Q: What does r²SCAN+rVV10 give for a neutral Al monovacancy (VAl) in ScGa3Al2N6 (#115) (48-atom cell, μi = μi(pure element))?
A: The defect formation energy is 9.21 eV.